Simulation summary

Q: What does r2SCAN shifted to the HSE06 gap give for ZnTiSb₂O₆ in Pm, #6?
A: The 589 nm refractive index along an indicatrix axis inclined at 39° to a is 2.13, the real part of the refractive index for E ∥ b at 589 nm is 2.26 and the principal refractive index at 589 nm (axis inclined 43° to c) is 2.29.